DFT results

compound; case; method; remark; log10 of the ratio of the uptake rate on Ru(0001) to that on HfO₂ at 150 °C; log10 of the ratio of the uptake rate on Ru(0001) to that on HfO₂ at 250 °C; log10 of the ratio of the uptake rate on Ru(0001) to that on HfO₂ at 350 °C
pair of bare Ru(0001) and, as its reference, amorphous HfO₂ with 6.7 OH/nm²; "initial uptake of tetrakis(dimethylamido)hafnium after the inhibitor 1,3-dimethylimidazol-2-ylidene (100 Pa; a full layer wherever it stays), precursor at 10 Pa"; transition-state theory on optB88-vdW//r2SCAN+rVV10 (no better than guessing on published processes); "r2SCAN+rVV10 missed its lab check on sticking probabilities; first steps on ideal surfaces, not a film's selectivity; one patch of a glass that a learned potential made; this approach missed its lab check on selectivity; uptake on Ru(0001) is rough"; -35.4; -30.7; -27.4